Calculated properties

Calculations on a full inhibitor layer of octylphosphonic acid (bound by OctPO3H2 + OH* → PC8H17O3* + H* + H2O) on a-HfO<sub>2</sub> slab with 6.7 surface OH per nm² (1.19 nm² supercell, coverage of 5.0 molecules/nm²) with r2SCAN+rVV10 (remark: one patch of a glass that a learned potential made; sensitive to the site; the first product reacted further) yield a HOMO level of the slab relative to vacuum of -6.27 eV and a slab CBM position on the absolute (vacuum) energy scale of -1.76 eV.